RPBE gives a silicon dangling bond backed by two Si and one O near the interface of SiO₂ on Si₀.₇₅Ge₀.₂₅(001) biaxially strained to Si (0.7 Å into the Si0.75Ge0.25 from interface 2, total charge 0, reaction: Si• + H2O → Si-OH + H) (remark: one path at one site in one model; the bonds that change differ from those named; the released atom ends up bonded, not free; only one step of a longer route, starting from an intermediate; not checked against measurements) a barrier height for the reverse reaction of 0.90 eV.

HSE06-D3(BJ)//r2SCAN+rVV10 gives the etch step (*Si)3SiBr + Cl(g) → Si-Cl-Si, with the radical bridging the two atoms whose bond has parted (Cl• breaking the Si-Si back bond) on (111) surface of silicon with one Br atop every top-layer Si atom (1.15 nm² surface cell) (remark: this method missed its lab check on barriers; a higher saddle may lie on the way; a lower path may exist; any barrier to the etchant's arrival is left out; semilocal DFT tends to lower or remove radicals' barriers; the saddle covers only a later part of the step; the saddle covers only part of the step) a reverse activation barrier relative to an intermediate of 0.20 eV.

r2SCAN+rVV10 predicts that the etch step (*Ge)GeF3 + H2O(g) → *GeH + GeF3(OH)(g) (H2O breaking the last Ge-Ge back bond; once the site has reacted with 2 F2) on fluorine-passivated Ge(100)-2×1 surface with one fluorine atom on each dimer atom (1.28 nm² surface cell) (remark: this method missed its lab check on barriers; a barrierless path may exist; a higher saddle may lie on the way; may include the relief of strain in an etched pit; other bonds change too; the saddle covers only a later part of the step; the saddle covers only part of the step) has a reverse barrier height measured from the adsorbed product state of 0.84 eV.

r2SCAN+rVV10 gives the etch step (*NH)SiF(CH3)2 + HCl(g) → *NH2 + SiClF(CH3)2(g) (HCl breaking the last Si-N back bond) on OH-terminated SiO₂(101) (α-cristobalite, single silanols, 4.9 OH nm⁻²) (1.63 nm² surface cell) (remark: this method missed its lab check on barriers; a higher saddle may lie on the way; the saddle covers only a later part of the step; the saddle covers only part of the step) a reverse barrier height measured from the adsorbed product state of 0.68 eV.